Calculated properties

[hybrid DFT (HSE06)] Sr2SnO4 in P42/ncm, Re substituting for Sn, 1 in 4: calculated gap between filled and empty levels = 2.307 eV, net spin moment of the cell = 3 μB, largest spin moment on one atom = 1.725 μB
[DFT (LDA)] YSc6N7 in Immm, C substituting for N (site 2 of 4), 14.3% C: calculated gap between filled and empty levels = 0.000 eV
[PBEsol+U] RbScCr2O8 in C2/m, neutral Sc-on-Cr antisite, 36-atom cell: calculated gap between filled and empty levels = 1.038 eV
[hybrid DFT (HSE06)] ordered In0.375Ga0.5Al0.125Sb in Pm, monoclinic, neutral In interstitial, 32-atom cell: calculated gap between filled and empty levels = 0.000 eV
[hybrid DFT (HSE06)] chalcopyrite ZnSnAs2 in I-42d, Ni substituting for Zn, 1 in 8 (remark: doubtful: the run may have ended in a false, metastable or unconverged electronic or spin state): calculated gap between filled and empty levels = 0.000 eV, net spin moment of the cell = 0.250 μB, largest spin moment on one atom = 0.344 μB
[HISS] ZnFePO5 in P-1, triclinic, neutral Fe-on-Zn antisite defect, 32-atom cell: calculated gap between filled and empty levels = 3.042 eV, net spin moment of the cell = 4 μB, largest spin moment on one atom = 4.173 μB
[optB88-vdW] Pb3SnS2Se2 in P-1, triclinic, Pb-site Bi (next to 4 S and 2 Se), 1 in 12: calculated gap between filled and empty levels = 0.000 eV
[B3LYP] Ba4Sr2O5N in C2/c, monoclinic, far pair: calculated gap between filled and empty levels = 2.604 eV, net spin moment of the cell = 2 μB, largest spin moment on one atom = 0.832 μB
[DFT (r2SCAN)] RbAlSbH in R3m, rhombohedral, neutral Sb vacancy, 32-atom cell (remark: doubtful: the moment doesn't fit the electron count, so bands are partly filled on this k-mesh): calculated gap between filled and empty levels = 0.000 eV
[DFT (PBEsol)] Cd7S3Se2Te2 in Imm2, Sb substituting for Te, 1 in 4: calculated gap between filled and empty levels = 0.000 eV
[TPSS] InAl2NAs2 in I-4m2: calculated gap between filled and empty levels = 0.000 eV
[r²SCAN+D3(BJ)] ordered PtSe1.5Te0.5, neutral Pt vacancy (next to 4 Se and 2 Te) in a sheet, 24-atom cell: calculated gap between filled and empty levels = 0.000 eV
[HSEsol] Hg2AsCl2 in C2/m, monoclinic, neutral As vacancy (site 2 of 2), 40-atom cell: calculated gap between filled and empty levels = 0.108 eV, largest spin moment on one atom = 0.093 μB
[DFT (LDA)] InGa5PAs5 in Pm, monoclinic, Ga-site Zn (site 4 of 5), 1 in 10: calculated gap between filled and empty levels = 0.000 eV
[DFT (r2SCAN)] BeTi in Pm-3m, neutral Ti vacancy, 64-atom cell: calculated gap between filled and empty levels = 0.000 eV
[hybrid DFT (HSE06)] FrAuSe in Cmcm, Hg substituting for Au, 25% Hg: calculated gap between filled and empty levels = 0.000 eV
[DFT (LDA)] stannite Cu2CdSiTe4 in I-42m, tetragonal, Te-site Sb, 1 in 16: calculated gap between filled and empty levels = 0.000 eV
[hybrid DFT (HSE06)] LaCu2BiO2Se2 in P4mm, tetragonal, Se-site Sb (site 2 of 2), 1 in 8: calculated gap between filled and empty levels = 0.000 eV, largest spin moment on one atom = 0.245 μB
[MS-B86bl] Mg2Hf2Pt3 in R3m, rhombohedral: calculated gap between filled and empty levels = 0.000 eV
[DFT (PBEsol)] In3Al2P4Sb in Cm, neutral Al vacancy (next to 1 P and 3 Sb), 30-atom cell: calculated gap between filled and empty levels = 0.000 eV
[DFT (PBEsol)] Ti2HgBr4 in C2/m, monoclinic, neutral Br vacancy (site 2 of 2), 28-atom cell: calculated gap between filled and empty levels = 0.069 eV
[HSE06+D3(BJ)] InSiTe3 in P-31m, trigonal, In-site Zn, 1 in 6: calculated gap between filled and empty levels = 0.000 eV
[SG4] ordered InP0.5As0.25Sb0.25 in Cm, monoclinic (remark: doubtful: the k-points may have missed a band edge, or a crossing of bands): calculated gap between filled and empty levels = 0.069 eV
[hybrid DFT (HSE06)] FeNiSb6 in C2/m, monoclinic, neutral Sb interstitial, 32-atom cell: calculated gap between filled and empty levels = 0.000 eV